DFT results

We ran HSE on the neutral point defect $\mathrm{Va_{Se}}$ (site 7 of 7) in a sheet of Hf$_{2}$Se$_{7}$TeTi$_{2}$ (supercell of 36 atoms) and found that its density of states N(E) averaged over approximately E$_{F}$ ± 0.4 eV is 0.239 states/eV per atom.
We ran GGA-PBEsol on the point defect $\mathrm{Al_{Cr}}$ in cubic Cr$_{3}$Ge (space group No. 223) (sublattice concentration 1/24) and found that its density of states N(E) averaged over approximately E$_{F}$ ± 0.4 eV is 0.752 states/eV per atom.
We ran vdW-DF-cx on monoclinic AsPd$_{2}$Te (space group No. 14) and found that its density of states N(E) averaged over approximately E$_{F}$ ± 0.4 eV is 0.482 states/eV per atom.
When hexagonal Mo$_{3}$N$_{4}$Ru (space group No. 187) is calculated with r²SCAN, the density of states N(E) averaged over approximately E$_{F}$ ± 0.4 eV is 0.545 states/eV per atom.
When ScRhCu2 (space group P4/mmm) is calculated with r²SCAN, the density of states N(E) averaged over approximately E$_{F}$ ± 0.4 eV is 0.205 states/eV per atom.
When Sc7CBr12 (space group R3) is calculated with HISS (remark: doubtful: a missing or small moment may come from starting with too little spin, or none), the density of states N(E) averaged over approximately E$_{F}$ ± 0.4 eV is 0.279 states/eV per atom.
We ran HSEsol on Sn substituting for Al (site 3 of 4) in Ti3Al7 (space group P-1) (1 in 21) and found that its density of states N(E) averaged over approximately E$_{F}$ ± 0.4 eV is 0.349 states/eV per atom.
We ran r²SCAN on trigonal Sb$_{11}$Sn (space group No. 156) and found that its density of states N(E) averaged over approximately E$_{F}$ ± 0.4 eV is 0.235 states/eV per atom.
We ran r2SCAN+SOC on tetragonal AgVZr (space group No. 129) and found that its density of states N(E) averaged over approximately E$_{F}$ ± 0.4 eV is 0.866 states/eV per atom.
We ran r2SCAN-L on rhombohedral As$_{2}$CaTa (space group No. 166) and found that its density of states N(E) averaged over approximately E$_{F}$ ± 0.4 eV is 0.455 states/eV per atom.
When triclinic PdTe$_{4}$ (space group No. 2) is calculated with HSE06+D3(BJ), the density of states N(E) averaged over approximately E$_{F}$ ± 0.4 eV is 0.420 states/eV per atom.
We ran r²SCAN on Sn substituting for Ti (site 1 of 3) in Ti3CrCN3 (space group R3m) (16.7% Sn) and found that its density of states N(E) averaged over approximately E$_{F}$ ± 0.4 eV is 0.270 states/eV per atom, its spin polarization near the Fermi level is -8.94 %, its total magnetization of the cell is 4.958 μ_B and its maximum site-projected spin moment is 2.720 μ_B.
We ran vdW-DF3-opt2 on the neutral point defect $\mathrm{Va_{Ge}}$ (next to 4 Si) in orthorhombic GeSi$_{2}$Sn (space group No. 25) (supercell of 32 atoms) and found that its density of states N(E) averaged over approximately E$_{F}$ ± 0.4 eV is 0.200 states/eV per atom.
We ran GGA-PBEsol on the point defect $\mathrm{Cd_{Ti}}$ in AlB2-type titanium diboride (space group No. 191) (sublattice concentration 1/8) and found that its density of states N(E) averaged over approximately E$_{F}$ ± 0.4 eV is 0.185 states/eV per atom.
We ran HSE12s on trigonal Ag$_{7}$Au$_{2}$ (space group No. 162) (remark: doubtful) and found that its density of states N(E) averaged over approximately E$_{F}$ ± 0.4 eV is 0.262 states/eV per atom.
We ran r2SCAN+SOC on Pd substituting for Pt in RhPt3Al4 (space group R3) (1 in 12) and found that its density of states N(E) averaged over approximately E$_{F}$ ± 0.4 eV is 0.394 states/eV per atom.